Computed values

MACE-MPA-0 (machine-learned potential) predicts that AlYSc₂O₆ (R3) has a bulk modulus of 169 GPa.
SevenNet-0 (machine-learned potential) gives Pd₆FeCr (I4mm) a bulk modulus of 169 GPa.
optB86b-vdW gives zinc-blende TaC a bulk modulus of 231 GPa. When TaC (Fm-3m) is measured, the bulk modulus is 330 GPa.
rigid-ion Morse (force field) gives AlLiO₂ (P4₁2₁2) a bulk modulus of 126 GPa.